DFT results

HSE06 gives P on Si's site next to a vacancy of O in α-quartz SiO2 (space group P3221) (in its lowest form at each charge) (remark: depends on the cell's size; not checked against measurements) a pressure coefficient of the (0/-1) transition level relative to the valence band maximum of -31 meV/GPa and a pressure coefficient of the energy separation from the (0/-1) level up to the CBM of 136 meV/GPa.
HSE06 predicts that a substitutional silicon impurity at the yttrium site next to a vacancy on the oxygen sublattice (Si_Y–V_O) in cubic yttrium(III) oxide (energetically preferred configuration in each charge state) (remark: an unsure charge correction; not checked against measurements) has a pressure coefficient of the (+3/+2) transition level relative to the valence band maximum of -23 meV/GPa and a pressure coefficient of the energy separation from the (+3/+2) level up to the CBM of 52 meV/GPa.